DFT results

[r2SCAN+rVV10] Ga2BiSb in I-42d: occupied Bi 6p band centre relative to E_F = -2.94 eV, Sb 5s orbital occupancy per atom = 1.4, occupied Sb 5s band centre relative to E_F = -9.89 eV, Sb 5p orbital occupancy per atom = 3.3, occupied Sb 5p band centre relative to E_F = -3.32 eV
[DFT-r2SCAN] CuGe3As4 in Pmn21: occupied As 4s band centre relative to E_F = -11.94 eV, As 4p orbital occupancy per atom = 3.5, occupied As 4p band centre relative to E_F = -4.27 eV
[DFT-r2SCAN] UFe2P2 in I4/mmm: occupied P 3p band centre relative to E_F = -5.06 eV
[r2SCAN+rVV10] Y4SnAsTe2 in P2/m: occupied As 4s band centre relative to E_F = -11.27 eV, As 4p orbital occupancy per atom = 4.0, occupied As 4p band centre relative to E_F = -3.19 eV, Te 5s orbital occupancy per atom = 1.6, occupied Te 5s band centre relative to E_F = -12.47 eV, Te 5p orbital occupancy per atom = 4.6
[DFT-r2SCAN] Yb2Cu4As3 in P-62m: occupied As 4s band centre relative to E_F = -11.83 eV, As 4p orbital occupancy per atom = 4.0, occupied As 4p band centre relative to E_F = -3.85 eV
[r2SCAN+rVV10] Ba3In2Sb4 in C2/m: occupied Sb 5s band centre relative to E_F = -8.82 eV, Sb 5p orbital occupancy per atom = 4.2, occupied Sb 5p band centre relative to E_F = -1.94 eV
[r2SCAN+rVV10] La6CSe3S2 in C2/m: occupied Se 4p band centre relative to E_F = -4.01 eV, S 3p orbital occupancy per atom = 4.5, occupied S 3p band centre relative to E_F = -4.61 eV
[r2SCAN+rVV10] In2SnSe in I-42d: occupied Sn 5p band centre relative to E_F = -2.02 eV, Se 4p orbital occupancy per atom = 4.5, occupied Se 4p band centre relative to E_F = -3.47 eV
[r2SCAN+U] RbSrPu2I8 in P2/m: occupied I 5p band centre relative to E_F = -3.39 eV
[DFT-r2SCAN] InCr4Se8 in F-43m: occupied Se 4p band centre relative to E_F = -2.70 eV
[r2SCAN+U+rVV10] Tl3Cu2PdBr8 in P-3m1: occupied Pd 4d band centre relative to E_F = -3.01 eV, Br 4p orbital occupancy per atom = 5.4, occupied Br 4p band centre relative to E_F = -2.73 eV
[r2SCAN+rVV10] SrAg2GeTe4 in I222: occupied Te 5s band centre relative to E_F = -11.65 eV, Te 5p orbital occupancy per atom = 4.6, occupied Te 5p band centre relative to E_F = -3.13 eV